DFT results

* indium gallium zinc oxide [#160], P substituting for O, direction-averaged, ordered crystal model, O site in a 3 Ga/1 Zn coordination shell, defect charge q = -1, N$_{def}$ = 1×10^20 cm^-3, phonon-electron scattering omitted: HSE06 (partly with r²SCAN force constants) + T-matrix and Boltzmann transport (remark: the same calculation in r2SCAN missed its lab check on dopants that give free carriers; the defect's scattering is probably a little low; the real, disordered material conducts heat much less well; probably a little high, from the phonon mesh) additional thermal resistivity at room temperature 22 m K/kW